* BaMo2(PO4)3 (R-3c): r2SCAN+U 2p-projected electron count per O site in the occupied bands 5.0, barycentre of the filled part of the O 2p band referenced to the Fermi energy -4.76 eV
* BiO2 (Pnna): r2SCAN meta-GGA 6s-projected electron count per Bi site in the occupied bands 1.4, occupied Bi 6s band center relative to the valence band maximum -8.25 eV, 6p-projected electron count per Bi site in the occupied bands 1.2, occupied Bi 6p band center relative to the valence band maximum -3.52 eV, 2p-projected electron count per O site in the occupied bands 5.0, occupied O 2p band center relative to the valence band maximum -2.05 eV
* TiCu3Zn9 (C2/m): r2SCAN meta-GGA 3d-projected electron count per Ti site in the occupied bands 3.2, barycentre of the filled part of the Ti 3d band referenced to the Fermi energy -1.18 eV, 3d-projected electron count per Cu site in the occupied bands 9.8, barycentre of the filled part of the Cu 3d band referenced to the Fermi energy -3.51 eV, 3d-projected electron count per Zn site in the occupied bands 10, barycentre of the filled part of the Zn 3d band referenced to the Fermi energy -7.66 eV
* SmSbO4 (P21/c): r2SCAN meta-GGA 2p-projected electron count per O site in the occupied bands 5.0, occupied O 2p band center relative to the valence band maximum -1.86 eV
* La3Cu2S6 (I4/mmm): r2SCAN meta-GGA 5d-projected electron count per La site in the occupied bands 1.7, 4f-projected electron count per La site in the occupied bands 0.2, barycentre of the filled part of the La 4f band referenced to the Fermi energy -2.48 eV, 3d-projected electron count per Cu site in the occupied bands 9.6, barycentre of the filled part of the Cu 3d band referenced to the Fermi energy -2.98 eV, 3p-projected electron count per S site in the occupied bands 4.7
* CoIr3 (P4/mmm): r2SCAN meta-GGA 3d-projected electron count per Co site in the occupied bands 7.7, barycentre of the filled part of the Co 3d band referenced to the Fermi energy -2.73 eV, 5d-projected electron count per Ir site in the occupied bands 7.9, barycentre of the filled part of the Ir 5d band referenced to the Fermi energy -3.88 eV
* Ca2InSn (P4/mmm): r2SCAN meta-GGA 5p-projected electron count per Sn site in the occupied bands 3.6, barycentre of the filled part of the Sn 5p band referenced to the Fermi energy -2.05 eV
* C15H14BrN2O3V (Pc): r2SCAN+rVV10 2p-projected electron count per C site in the occupied bands 2.8, occupied C 2p band center relative to the valence band maximum -4.89 eV, 2p-projected electron count per O site in the occupied bands 4.7, occupied O 2p band center relative to the valence band maximum -2.70 eV, 4p-projected electron count per Br site in the occupied bands 5.0, occupied Br 4p band center relative to the valence band maximum -2.50 eV
* C13H16F3NO (P-1): r2SCAN+rVV10 2p-projected electron count per C site in the occupied bands 2.8, occupied C 2p band center relative to the valence band maximum -4.42 eV, 1s-projected electron count per H site in the occupied bands 0.7, occupied H 1s band center relative to the valence band maximum -4.75 eV, 2p-projected electron count per O site in the occupied bands 4.7, occupied O 2p band center relative to the valence band maximum -2.75 eV
* Bi2ScRhO6 (P21/c): r2SCAN meta-GGA 6s-projected electron count per Bi site in the occupied bands 1.8, occupied Bi 6s band center relative to the valence band maximum -9.22 eV, 6p-projected electron count per Bi site in the occupied bands 1.3, occupied Bi 6p band center relative to the valence band maximum -4.87 eV, 3d-projected electron count per Sc site in the occupied bands 1.2, occupied Sc 3d band center relative to the valence band maximum -4.29 eV
* Y5BTe4 (I4): r2SCAN+rVV10 5p-projected electron count per Te site in the occupied bands 4.6, barycentre of the filled part of the Te 5p band referenced to the Fermi energy -4.22 eV
* CaTiW(PO4)3 (Cc): r2SCAN+U 3d-projected electron count per Ti site in the occupied bands 2.1, occupied Ti 3d band center relative to the valence band maximum -3.49 eV, 5d-projected electron count per W site in the occupied bands 3.5, occupied W 5d band center relative to the valence band maximum -5.06 eV, 3p-projected electron count per P site in the occupied bands 1.0, occupied P 3p band center relative to the valence band maximum -7.75 eV
* Y2Ti4Al3N3 (C2/c): r2SCAN meta-GGA 2p-projected electron count per N site in the occupied bands 4.1, barycentre of the filled part of the N 2p band referenced to the Fermi energy -5.01 eV
* Y6AlBi2 (P-62m): r2SCAN+rVV10 4d-projected electron count per Y site in the occupied bands 2.1, barycentre of the filled part of the Y 4d band referenced to the Fermi energy -1.82 eV, 3p-projected electron count per Al site in the occupied bands 2.6, barycentre of the filled part of the Al 3p band referenced to the Fermi energy -1.69 eV, 6s-projected electron count per Bi site in the occupied bands 1.6, barycentre of the filled part of the Bi 6s band referenced to the Fermi energy -11.63 eV
* CaLaNi17 (R3m): r2SCAN meta-GGA 5d-projected electron count per La site in the occupied bands 2.6, barycentre of the filled part of the La 5d band referenced to the Fermi energy -2.96 eV, 4f-projected electron count per La site in the occupied bands 0.3, barycentre of the filled part of the La 4f band referenced to the Fermi energy -1.91 eV, 3d-projected electron count per Ni site in the occupied bands 8.8, barycentre of the filled part of the Ni 3d band referenced to the Fermi energy -2.13 eV
* Rb5Nb2S4Cl9 (Immm): r2SCAN+rVV10 4p-projected electron count per Rb site in the occupied bands 6.0, occupied Rb 4p band center relative to the valence band maximum -10.32 eV, 4d-projected electron count per Nb site in the occupied bands 3.8, 3p-projected electron count per S site in the occupied bands 4.2, 3p-projected electron count per Cl site in the occupied bands 5.6, occupied Cl 3p band center relative to the valence band maximum -2.87 eV